formula & space group & case & theory & density of states within about 0.4 eV of the Fermi level [states/eV per atom] \\
\hline
Pt2Zn3Sn2 & P63/mmc & aluminum dopant on a zinc site (9-fold site), 1 in every 18 substituted & r2SCAN+SOC & 0.246 \\
molybdenum monophosphide & Pnma & - & optPBE-vdW & 0.621 \\
NbVW2 & F-43m & manganese dopant on a vanadium site, 1 in every 8 substituted & DFT (PBEsol) & 0.755 \\
Pt5Al3 & Pbam & arsenic dopant on an aluminum site (next to 2 Al and 10 Pt), 1 in every 12 substituted & DFT (PBEsol) & 0.333 \\